Calculated properties

monoclinic ZnAg₂SiO₄ (Pc), Rh dopant on a Zn site, 1/4 substitution by DD-RSH-CAM => calculated widest gap near the Fermi level 3.105 eV, calculated gap between filled and empty levels 3.105 eV, net spin moment of the cell 3 μB, largest spin moment on one atom 2.247 μB
CsRbAuP (Amm2), neutral Au-on-Cs antisite, 32-atom cell by SCAN+rVV10 => calculated widest gap near the Fermi level 0.981 eV, calculated gap between filled and empty levels 0.981 eV
Cd3HgS3Se (Amm2), neutral Cd-on-Hg antisite, 32-atom cell by GW (G0W0@HSE06) => calculated widest gap near the Fermi level 1.536 eV, calculated gap between filled and empty levels 1.536 eV
KMgTlSiTe4 (I222), Br substituting for Te, 1 in 16 by HSE => calculated widest gap near the Fermi level 1.092 eV, calculated gap between filled and empty levels 1.092 eV, net spin moment of the cell 1 μB, largest spin moment on one atom 0.314 μB